Relaxed structures from a DFT study of interstitial Mg at the perfect screw dislocation in BN (F-43m)

They can include metastable forms and reference structures, such as a clean host or a free molecule. Learned potentials proposed many of the starting structures, and made any amorphous part.

The defect in the perfect supercell (B288MgN288), relaxed in r2SCAN:
577
Lattice="13.2641 -12.5055 0 13.2641 12.5055 0 0 0 10.2107" pbc="T T T"
B 5.898 -4.164 0.003
N 5.897 -2.603 0.002
N 23.586 -2.616 0.004
B 2.954 -2.081 0.006
B 7.369 -2.083 0.001
N 2.95 -0.519 0.003
N 7.369 -0.523 0.002
N 11.79 -0.528 0.001
N 25.058 -0.519 0
B 0.002 0 0.001
B 4.423 0.001 0.002
B 8.843 -0.005 0.004
N 4.421 1.562 0
N 8.846 1.553 0.008
N 13.267 1.557 0.006
B 5.896 2.082 0.002
B 10.328 2.06 0.02
B 14.738 2.084 0.002
N 5.895 3.643 0
N 10.34 3.601 0.04
N 14.743 3.646 0.01
B 11.809 4.145 0.032
B 7.377 4.163 0.004
B 16.215 4.172 0.005
N 7.382 5.73 0.003
N 11.827 5.707 0.05
N 16.22 5.734 0.01
B 13.293 6.245 0.033
B 17.69 6.259 0.005
N 13.316 7.811 0.041
N 17.693 7.821 0.006
B 14.765 8.336 0.022
N 14.75 9.902 0.01
B 11.798 10.416 0.005
B 8.92 6.187 0.093
B 10.404 8.287 0.094
N 9.079 7.649 0.314
N 19.915 -4.705 1.237
N 21.39 -2.618 1.238
B 18.413 -2.078 1.247
B 12.526 -10.421 1.274
N 12.523 -8.857 1.273
N 16.946 -8.859 1.273
B 9.577 -8.332 1.273
B 13.996 -8.338 1.272
N 9.576 -6.771 1.273
N 13.992 -6.775 1.27
N 18.419 -6.777 1.266
B 11.047 -6.252 1.272
B 15.462 -6.255 1.267
B 6.632 -6.246 1.276
N 6.634 -4.685 1.278
N 11.046 -4.69 1.272
N 15.454 -4.69 1.264
B 8.104 -4.166 1.276
B 12.515 -4.17 1.269
B 16.919 -4.168 1.261
N 3.691 -2.602 1.282
N 8.105 -2.605 1.277
N 12.52 -2.608 1.27
N 16.938 -2.602 1.251
B 5.161 -2.081 1.28
B 9.577 -2.086 1.276
B 13.991 -2.084 1.266
B 22.862 -2.087 1.266
N 0.741 -0.519 1.28
N 5.16 -0.52 1.279
N 9.579 -0.526 1.28
N 13.996 -0.523 1.27
N 18.415 -0.514 1.252
N 22.845 -0.517 1.267
B 2.213 0.001 1.278
B 6.633 -0.001 1.279
B 11.055 -0.01 1.282
B 15.468 0.003 1.266
B 19.885 0.027 1.262
B 24.321 0.002 1.273
N 11.061 1.544 1.293
N 2.21 1.564 1.276
N 6.633 1.56 1.28
N 15.473 1.565 1.273
N 19.888 1.582 1.266
N 24.317 1.566 1.273
B 3.684 2.083 1.275
B 8.108 2.076 1.284
B 12.533 2.073 1.29
B 16.944 2.092 1.27
B 21.367 2.097 1.269
N 8.113 3.634 1.29
N 12.541 3.633 1.302
N 16.949 3.653 1.277
N 21.367 3.656 1.272
B 9.605 4.124 1.325
B 5.158 4.164 1.272
B 14.012 4.163 1.294
B 18.421 4.18 1.274
N 14.021 5.726 1.303
N 18.424 5.74 1.278
B 6.641 6.236 1.265
B 11.094 6.225 1.337
B 15.489 6.254 1.292
N 15.496 7.817 1.295
B 12.578 8.329 1.326
B 16.96 8.341 1.286
N 12.542 9.899 1.291
B 14.01 10.423 1.285
B 21.488 -4.252 1.415
N 9.624 5.65 1.361
N 11.145 7.803 1.362
N 10.313 -8.855 2.548
N 14.734 -8.858 2.549
B 11.786 -8.336 2.548
B 16.208 -8.338 2.547
N 11.783 -6.774 2.547
N 16.204 -6.774 2.542
B 13.254 -6.254 2.545
B 17.678 -6.253 2.537
N 13.248 -4.691 2.542
N 17.673 -4.687 2.521
B 10.311 -4.168 2.549
B 14.715 -4.169 2.537
B 19.154 -4.165 2.514
N 14.725 -2.604 2.536
N 19.152 -2.601 2.51
B 11.785 -2.088 2.55
B 16.196 -2.078 2.53
B 20.627 -2.081 2.515
N 16.202 -0.516 2.535
N 20.626 -0.51 2.522
B 17.673 0.011 2.532
B 22.104 0.006 2.538
N 17.679 1.574 2.539
N 22.103 1.57 2.543
B 19.151 2.105 2.54
B 23.578 2.088 2.547
N 19.155 3.662 2.546
B 20.63 4.179 2.548
N 13.263 -10.942 2.551
B 14.737 -10.421 2.551
N 7.368 -6.767 2.551
B 8.84 -6.248 2.55
N 8.84 -4.688 2.551
B 5.899 -4.164 2.556
N 5.898 -2.602 2.555
N 10.313 -2.608 2.551
N 23.589 -2.609 2.561
B 2.953 -2.081 2.559
B 7.369 -2.083 2.554
N 2.95 -0.519 2.556
N 7.37 -0.522 2.555
N 11.79 -0.529 2.555
N 25.056 -0.52 2.554
B 0.002 0 2.554
B 4.423 0.001 2.554
B 8.843 -0.004 2.557
B 13.262 -0.005 2.552
N 4.421 1.564 2.553
N 8.846 1.555 2.562
N 13.268 1.556 2.56
B 5.896 2.083 2.554
B 10.325 2.066 2.574
B 14.739 2.083 2.555
N 5.896 3.646 2.553
N 10.333 3.617 2.593
N 14.745 3.645 2.564
B 7.374 4.161 2.56
B 11.805 4.151 2.585
B 16.216 4.172 2.558
N 7.375 5.725 2.56
N 11.816 5.715 2.601
N 16.221 5.734 2.564
B 8.867 6.215 2.611
B 13.286 6.246 2.586
B 17.691 6.259 2.558
N 13.299 7.812 2.594
N 17.694 7.821 2.56
B 10.361 8.328 2.611
B 14.759 8.337 2.576
N 14.747 9.902 2.564
B 11.799 10.42 2.56
N 8.871 7.796 2.664
B 12.525 -10.421 3.826
N 12.523 -8.858 3.825
N 16.945 -8.858 3.825
B 9.576 -8.332 3.824
B 13.995 -8.338 3.824
N 9.576 -6.771 3.825
N 13.991 -6.776 3.82
N 18.414 -6.772 3.819
B 11.047 -6.252 3.824
B 15.46 -6.254 3.815
B 19.89 -6.251 3.82
B 6.633 -6.245 3.829
N 6.634 -4.685 3.83
N 11.045 -4.69 3.824
N 15.447 -4.689 3.803
N 19.873 -4.683 3.791
B 8.105 -4.166 3.829
B 12.514 -4.17 3.82
B 16.91 -4.165 3.791
N 3.69 -2.602 3.835
N 8.105 -2.605 3.83
N 12.52 -2.609 3.822
N 16.925 -2.597 3.795
N 21.356 -2.586 3.792
B 5.161 -2.081 3.832
B 9.578 -2.086 3.829
B 13.99 -2.085 3.817
B 18.396 -2.067 3.789
B 22.839 -2.079 3.821
N 0.738 -0.52 3.832
N 5.16 -0.519 3.831
N 9.58 -0.526 3.832
N 13.996 -0.523 3.823
N 18.406 -0.503 3.796
N 22.839 -0.514 3.819
B 2.212 0.001 3.831
B 6.633 0 3.831
B 11.055 -0.009 3.834
B 15.467 0.003 3.818
B 19.879 0.034 3.793
B 24.316 0.002 3.826
N 11.06 1.548 3.843
N 2.21 1.564 3.828
N 6.633 1.563 3.832
N 15.473 1.565 3.826
N 19.885 1.589 3.805
N 24.315 1.566 3.825
B 3.684 2.084 3.828
B 8.109 2.08 3.837
B 12.533 2.074 3.841
B 16.944 2.092 3.821
B 21.364 2.098 3.816
N 8.11 3.643 3.842
N 16.95 3.653 3.829
N 21.367 3.657 3.822
B 5.156 4.168 3.826
B 14.011 4.163 3.845
B 18.421 4.181 3.826
N 18.425 5.74 3.831
B 15.487 6.253 3.844
N 15.492 7.817 3.846
B 16.959 8.341 3.838
N 12.533 9.899 3.843
B 14.007 10.422 3.838
B 21.363 -4.163 3.86
N 12.54 3.635 3.852
B 9.589 4.154 3.863
N 9.589 5.721 3.886
N 14.018 5.726 3.853
B 11.067 6.244 3.875
N 11.067 7.812 3.886
B 12.544 8.334 3.864
B 19.065 -4.158 5.023
N 19.116 -2.575 5.047
B 20.591 -2 5.024
N 13.262 -10.942 5.104
B 14.735 -10.422 5.103
N 10.313 -8.853 5.101
N 14.732 -8.86 5.101
B 11.786 -8.336 5.101
B 16.204 -8.339 5.099
N 7.368 -6.766 5.103
N 11.783 -6.774 5.1
N 16.195 -6.776 5.093
B 13.253 -6.254 5.096
B 17.662 -6.251 5.085
B 8.84 -6.248 5.103
N 8.84 -4.687 5.104
N 13.247 -4.691 5.093
N 17.617 -4.684 5.051
B 5.899 -4.164 5.108
B 10.311 -4.168 5.102
B 14.712 -4.169 5.085
N 5.898 -2.602 5.108
N 10.313 -2.607 5.104
N 14.723 -2.605 5.089
N 23.573 -2.6 5.11
B 2.952 -2.082 5.111
B 7.37 -2.083 5.107
B 11.786 -2.088 5.102
B 16.192 -2.078 5.08
N 2.949 -0.519 5.108
N 7.37 -0.521 5.107
N 11.79 -0.529 5.107
N 16.201 -0.515 5.088
N 20.604 -0.46 5.053
N 25.052 -0.52 5.106
B 0 0 5.106
B 4.423 0.002 5.107
B 8.844 -0.003 5.109
B 13.262 -0.004 5.104
B 17.672 0.014 5.082
B 22.096 0.021 5.086
N 4.421 1.564 5.105
N 8.846 1.558 5.113
N 13.268 1.557 5.111
N 17.678 1.576 5.092
N 22.102 1.579 5.094
B 5.896 2.084 5.107
B 10.323 2.072 5.119
B 14.739 2.083 5.108
B 19.15 2.108 5.088
B 23.578 2.091 5.099
N 5.894 3.649 5.106
N 10.328 3.631 5.129
N 14.745 3.645 5.115
N 19.155 3.664 5.098
B 7.37 4.168 5.113
B 11.802 4.158 5.129
B 16.216 4.172 5.11
B 20.63 4.18 5.099
N 7.362 5.737 5.11
N 11.807 5.721 5.138
N 16.221 5.734 5.115
B 13.279 6.247 5.13
B 17.691 6.259 5.11
N 8.804 7.843 5.146
N 13.284 7.813 5.13
N 17.694 7.821 5.111
B 14.753 8.337 5.121
N 14.745 9.901 5.114
B 11.791 10.421 5.113
B 8.832 6.264 5.16
B 10.302 8.343 5.161
B 21.11 -3.986 6.199
N 19.73 -4.672 6.258
B 16.891 -4.165 6.341
N 21.298 -2.456 6.259
B 18.393 -2.064 6.338
B 19.873 0.052 6.343
B 12.525 -10.42 6.379
N 12.522 -8.858 6.377
N 16.942 -8.86 6.378
B 9.577 -8.329 6.377
B 13.993 -8.339 6.376
N 9.576 -6.769 6.378
N 13.988 -6.776 6.373
N 18.404 -6.775 6.371
B 11.048 -6.251 6.377
B 15.454 -6.256 6.367
B 6.633 -6.246 6.382
B 19.873 -6.238 6.354
N 6.634 -4.685 6.383
N 11.046 -4.69 6.377
N 15.436 -4.69 6.357
B 8.105 -4.165 6.381
B 12.515 -4.17 6.374
N 3.689 -2.602 6.386
N 8.106 -2.604 6.382
N 12.52 -2.608 6.376
N 16.921 -2.597 6.351
B 5.161 -2.081 6.384
B 9.578 -2.085 6.381
B 13.991 -2.085 6.371
B 22.822 -2.068 6.355
N 0.738 -0.521 6.384
N 5.16 -0.519 6.383
N 9.58 -0.525 6.384
N 13.997 -0.523 6.376
N 18.404 -0.499 6.352
N 22.837 -0.504 6.372
B 2.212 0 6.383
B 6.633 0 6.383
B 11.055 -0.007 6.385
B 15.468 0.003 6.371
B 24.315 0.006 6.379
N 2.209 1.563 6.38
N 6.633 1.562 6.384
N 11.059 1.551 6.391
N 15.474 1.565 6.379
N 19.883 1.599 6.359
N 24.315 1.569 6.378
B 3.683 2.083 6.38
B 8.109 2.08 6.388
B 12.532 2.076 6.391
B 16.945 2.092 6.375
B 21.364 2.104 6.369
N 8.11 3.643 6.39
N 12.537 3.638 6.399
N 16.95 3.653 6.382
N 21.367 3.661 6.375
B 5.152 4.167 6.378
B 9.593 4.151 6.402
B 14.009 4.165 6.395
B 18.421 4.18 6.379
N 9.6 5.707 6.421
N 14.014 5.728 6.4
N 18.425 5.739 6.384
B 11.072 6.24 6.416
B 15.485 6.254 6.393
N 11.083 7.806 6.421
N 15.489 7.817 6.393
B 12.549 8.332 6.403
B 16.957 8.341 6.388
N 12.533 9.898 6.391
B 14.006 10.421 6.389
N 16.19 -6.78 7.646
B 17.653 -6.261 7.639
N 13.249 -4.691 7.649
N 17.599 -4.686 7.609
B 14.713 -4.169 7.642
B 19.045 -4.173 7.575
B 21.442 -4.223 7.649
N 14.724 -2.605 7.645
N 19.126 -2.583 7.608
B 16.194 -2.079 7.635
B 20.599 -1.976 7.576
N 16.203 -0.516 7.644
N 20.6 -0.441 7.61
B 17.674 0.013 7.636
B 22.102 0.033 7.64
N 17.68 1.575 7.648
N 22.104 1.586 7.647
B 19.151 2.107 7.645
N 13.262 -10.942 7.656
B 14.735 -10.423 7.656
N 10.314 -8.85 7.653
N 14.73 -8.861 7.653
B 11.787 -8.334 7.654
B 16.201 -8.343 7.652
N 7.368 -6.766 7.657
N 11.784 -6.773 7.653
B 13.253 -6.254 7.651
B 8.84 -6.248 7.656
N 8.841 -4.687 7.657
B 5.898 -4.164 7.66
B 10.312 -4.168 7.655
N 5.897 -2.603 7.66
N 10.313 -2.607 7.656
N 23.577 -2.62 7.66
B 2.952 -2.082 7.663
B 7.369 -2.083 7.659
B 11.786 -2.087 7.655
N 2.949 -0.52 7.66
N 7.369 -0.522 7.66
N 11.79 -0.528 7.658
N 25.055 -0.52 7.657
B 0.001 -0.001 7.658
B 4.422 0.001 7.659
B 8.843 -0.004 7.661
B 13.262 -0.004 7.657
N 4.421 1.563 7.657
N 8.845 1.556 7.664
N 13.267 1.558 7.663
B 5.896 2.083 7.658
B 10.324 2.07 7.669
B 14.739 2.084 7.66
B 23.581 2.096 7.652
N 5.894 3.645 7.657
N 10.331 3.622 7.679
N 14.743 3.646 7.667
N 19.156 3.662 7.654
B 7.374 4.166 7.661
B 11.803 4.154 7.68
B 16.215 4.172 7.662
B 20.631 4.18 7.654
N 7.382 5.739 7.659
N 11.813 5.717 7.69
N 16.219 5.734 7.667
B 13.283 6.248 7.681
B 17.69 6.259 7.662
N 13.293 7.812 7.681
N 17.692 7.82 7.663
B 14.755 8.336 7.671
N 14.746 9.901 7.665
B 11.794 10.417 7.662
B 8.928 6.144 7.758
B 10.447 8.293 7.759
N 9.179 7.578 7.999
N 19.686 -4.769 8.81
N 21.374 -2.38 8.812
B 12.528 -10.416 8.932
N 12.524 -8.855 8.931
N 16.938 -8.868 8.93
B 9.578 -8.33 8.931
B 13.995 -8.338 8.93
N 9.576 -6.769 8.931
N 13.99 -6.775 8.928
N 18.391 -6.806 8.922
B 11.048 -6.251 8.93
B 15.458 -6.257 8.924
B 19.86 -6.277 8.903
B 6.632 -6.246 8.935
N 6.633 -4.685 8.936
N 11.047 -4.69 8.93
N 15.446 -4.691 8.92
B 8.105 -4.166 8.934
B 12.516 -4.169 8.928
B 16.902 -4.167 8.9
N 3.69 -2.602 8.939
N 8.105 -2.605 8.935
N 12.521 -2.608 8.929
N 16.931 -2.601 8.909
B 5.161 -2.082 8.937
B 9.578 -2.085 8.934
B 13.992 -2.085 8.925
B 18.403 -2.071 8.886
B 22.854 -2.043 8.904
N 0.74 -0.52 8.937
N 5.159 -0.52 8.936
N 9.58 -0.526 8.936
N 13.997 -0.523 8.929
N 18.412 -0.507 8.911
N 22.863 -0.481 8.923
B 2.212 0 8.936
B 6.632 -0.001 8.936
B 11.055 -0.008 8.937
B 15.469 0.002 8.925
B 19.878 0.043 8.902
B 24.326 0.017 8.931
N 11.06 1.548 8.944
N 2.208 1.561 8.933
N 6.632 1.56 8.937
N 15.473 1.565 8.932
N 19.887 1.59 8.922
N 24.322 1.576 8.93
B 3.68 2.08 8.933
B 8.108 2.076 8.941
B 12.532 2.075 8.944
B 16.945 2.091 8.929
B 21.367 2.102 8.925
N 8.113 3.634 8.946
N 16.949 3.653 8.935
N 21.367 3.659 8.93
B 5.145 4.154 8.93
B 14.009 4.165 8.948
B 18.421 4.179 8.933
N 18.424 5.739 8.937
B 15.486 6.254 8.947
N 15.492 7.817 8.947
B 16.957 8.341 8.941
N 12.543 9.899 8.947
B 14.009 10.423 8.942
N 12.538 3.636 8.954
B 9.611 4.113 8.983
N 9.641 5.624 9.023
N 14.017 5.727 8.955
B 11.106 6.216 8.994
N 11.175 7.795 9.023
B 12.59 8.327 8.984
Mg 21.108 -3.983 9.639
N 13.263 -10.941 10.21
B 14.736 -10.423 10.209
N 10.315 -8.852 10.207
N 14.732 -8.86 10.207
B 11.787 -8.334 10.207
B 16.204 -8.344 10.206
N 7.368 -6.767 10.21
N 11.784 -6.773 10.206
N 16.197 -6.78 10.202
B 13.255 -6.253 10.205
B 17.666 -6.272 10.197
B 8.84 -6.248 10.209
N 8.84 -4.687 10.209
N 13.251 -4.691 10.203
N 17.633 -4.697 10.194
B 10.311 -4.168 10.208
B 14.719 -4.169 10.199
B 19.053 -4.194 10.152
N 10.313 -2.607 10.209
N 14.728 -2.605 10.198
N 19.154 -2.602 10.158
B 11.785 -2.087 10.207
B 16.199 -2.08 10.191
B 20.621 -1.976 10.153
N 16.205 -0.518 10.197
N 20.621 -0.469 10.196
B 13.262 -0.004 10.209
B 17.677 0.009 10.192
B 22.118 0.024 10.198
N 17.681 1.571 10.201
N 22.106 1.579 10.203
B 19.152 2.102 10.202
B 23.582 2.094 10.206
N 19.156 3.66 10.207
B 20.631 4.178 10.207
